Computed values

Crystal	Space group	Case	Theory	Remark	Result
amorphous indium gallium zinc oxide with an atomic ratio of In:Ga:Zn = 1:3:2	-	O atom (of a hydroxyl; neighbours Ga at 1.91 Å (which has 4 O), Ga at 1.95 Å (4 O); H at 0.993 Å; 0.99 Å from the defect) at interstitial H (charge +1; as a hydroxyl; nearest metals Ga at 2.4 Å, Ga at 2.5 Å, Ga at 2.5 Å, Ga at 2.7 Å and In at 3.2 Å), broadened by 1 eV, energy scale aligned to the experimental peak of ZnO	r2SCAN with half a core hole	such values missed their lab check; a learned potential made the glass	rising-edge energy at 0.25 Mb in the O K-edge absorption spectrum 534.40 eV; E_centroid (O K-edge XAS, 528–548 eV) 540.40 eV; position of the 1st of 3 absorption peaks at the O K edge 536.3 eV; O K-edge NEXAFS peak energy (2nd peak out of 3) 539.1 eV; energy of the 3rd of 3 peaks in the O K-edge XAS spectrum 541.2 eV
amorphous Al2O3 with 7.2 OH per nm²	-	MoO2Cl2 adsorbed on a full inhibitor layer of pyrrole (bound by pyrrole + OH* → C4H4N* + H2O; 2.7 per nm²), 1.11 nm² cell	HSE06-D3(BJ)//r2SCAN+rVV10	not checked against measurements; one patch of a glass that a learned potential made; the slab has a lower form	molecular adsorption energy, E(surface + molecule) − E(surface) − E(molecule) -1.04 eV
gas-phase reaction Li(nacnac) → Li + nacnac	-	nacnac: N,N'-dimethyl-2,4-pentanediiminato	PBE0-D3(BJ)	not checked against measurements	bond dissociation enthalpy at 298 K 381.2 kJ mol⁻¹; molar reaction entropy Δ_rS_m at 298 K and 1 bar 150 J/(mol K)
non-crystalline In-Zn oxide of metal composition In:Zn = 5:1	-	In atom (with a share of the trapped electrons; neighbours O at 2.09, 2.10 and 2.13 Å; nearest metal Zn at 2.59 Å; 1.66 Å from the defect) at an O vacancy (charge 0; the missing O was bonded to 1 In and 2 Zn; nearest metals In at 1.7 Å, Zn at 1.7 Å, Zn at 2.6 Å, In at 3.5 Å and In at 3.6 Å)	HSE06 ΔSCF on r2SCAN geometries	not checked against measurements; a learned potential made the glass	In 3d BE shift vs. mean In BE of the defect-free film -0.64 eV
TiN(100) (clean surface)	-	reaction Mo(PhEt)2 → C16H19Mo* + H* (by C-H scission, on the surface's metal atoms; Mo(PhEt)2 = bis(ethylbenzene)molybdenum) at a full inhibitor layer of 3-hexyne (bound by hexyne → C6H9* + ½ H2; 2.8 per nm²), less one molecule per cell,, 1.78 nm² supercell	r2SCAN+rVV10	not checked against measurements; an unconfirmed saddle	activation energy Ea referenced to the adsorbed state 1.45 eV
gaseous VCl3(OSiMe3)	-	-	ωB97M-V//PBE0-D3(BJ)	-	spin multiplicity 2S+1 of the electronic ground state 2
monoclinic HfO2	P21/c	C on O's site, charge +3, spin 1/2, on the O site with 3 Hf at a mean 2.08 Å, about C1 symmetry, nucleus: Hf with 6 O at 2.02 to 2.28 Å and 1 C at 2.45 Å, 2.45 Å from the atom with the most spin	DD-PBE0 on HSE06 geometries	the isotropic part lacks core polarization	isotropic hyperfine coupling constant of ¹⁷⁷Hf 61.0 MHz; b(¹⁷⁷Hf) in A∥ = a + 2b 6.90 MHz
hole-induced peroxide defect (self-trapped holes, net charge +2) in amorphous In-Ga-Zn oxide of atomic ratio In:Ga:Zn = 2:1:2	-	in the few-Å vicinity of a VBM O atom, initially threefold coordinated (Zn 1.85 Å, Zn 1.90 Å, In 2.11 Å)	DFT-r2SCAN	a learned potential made the glass; not checked against measurements, and a related check on crystals missed; one site in one model	Ec − ε(2+/0) 1.06 eV; ε(2+/0) − Ev 0.20 eV
neutral He atom interacting with a neutral Cl atom in vacuum	-	unrestricted formalism, lowest electronic state obtained	scalar-relativistic r2SCAN	-	net unpaired electron count at an internuclear distance of 1.2 Å 1; net unpaired electron count at an internuclear distance of 1.3 Å 1; net unpaired electron count at an internuclear distance of 1.4 Å 1; net unpaired electron count at an internuclear distance of 1.5 Å 1; net unpaired electron count at an internuclear distance of 1.6 Å 1; net unpaired electron count at an internuclear distance of 1.8 Å 1
N on O's site in a stack of amorphous SiO2 between Ru(0001) electrodes with 1.1 more O per nm²	-	1.2 Å from the electrode's outer plane at interface 1, at a site bonded to 1 Ru + 1 Si, 10.5×10¹³ per cm²	DFT-HSE06	one site in one model; the defect moves or rebonds away from this site; run without spin; not checked against measurements	defect formation energy, EF set by the metal electrode, μ from the total energies of the N₂ and O₂ molecules 1.97 eV
C	Fd-3m	interstitial C, charge +1, spin 1/2, about D2 symmetry, nucleus: C with 3 C at 1.28 to 1.41 Å, part of the defect and with the most spin, mean of 2 alike	r2SCAN on HSE06 geometries	in a test radical the isotropic part was over 25% off the all-electron value	¹³C isotropic hyperfine parameter a_iso 78.9 MHz; b(¹³C) (where A∥ = a + 2b) 47.7 MHz
gaseous RuO3F⁺	-	singlet, cation of: fluorotrioxoruthenium	ωB97X-D3(BJ)	-	center-to-ligand Ru-O separation 1.624 angstrom; Ru–F interatomic distance 1.775 angstrom; F–Ru–O valence angle 109 deg; angle O-Ru-O 110 deg
noncrystalline SiO₂ surface with 4.1 OH per 100 Å²	-	etch step (*O)SiF3 + HCOOH(g) → *OH + SiF3(OCHO)(g) (HCOOH breaking the last Si-O back bond; once the site has reacted with 2 HF), reacting Si initially has nearest neighbors F at 1.56, 1.57 and 1.57 Å and O at 1.60 Å and loses its bond to the one at 1.60 Å, 1.45 nm² cell	HSE06-D3(BJ)//r2SCAN+rVV10	not checked against measurements; one patch of a glass that a learned potential made; one site of one small amorphous model; the surface is metastable, as it has a lower form	adsorption energy E_ads before reaction (negative = exothermic) -0.57 eV; reaction energy from separated reactants to separated products 0.65 eV; ΔE on going from isolated reactants to isolated products at the preferred site among those tested 0.47 eV; reaction energy ΔEr (free reactants to adsorbed products, desorption excluded) 0.26 eV
cyclic surface species cyclo[C(CHCH₃)CHCHCHCH] on the mixed aluminum/cobalt-terminated CoAl(110) face	-	-	detailed balance with unit sticking on rev-vdW-DF2	this method missed its lab check on binding energies	log10 of the rate constant for desorption in s⁻¹ at 200 °C -6.6; log10 of the rate constant for desorption in s⁻¹ at 300 °C -2.2; log10 of the rate constant for desorption in s⁻¹ at 400 °C 0.8
rutile TiO₂	-	F_O, under the most favourable growth conditions for the dopant, Δμ_F = -4.1 eV and Δμ_O = -3.71 eV relative to the elemental phases	r2SCAN with HSE06 band edges	not checked against measurements	E_f(q = +1, EF = E_VBM) -3.14 eV; defect formation energy with EF halfway between the VBM and CBM -1.45 eV
amorphous indium gallium zinc oxide with an atomic ratio of In:Ga:Zn = 2:3:1	-	O atom (bonded to 1 In, 1 Ga and 1 Zn; 3.07 Å from the defect) at interstitial H (charge -1; as H on metal; nearest metals Zn at 1.6 Å, Ga at 2.6 Å, Ga at 2.7 Å, Ga at 3.1 Å and Ga at 3.1 Å)	HSE06 on r2SCAN geometries	such values missed their lab check; a learned potential made the glass; usually not the lowest form at this charge	oxygen-17 quadrupolar coupling C_Q -5.26 MHz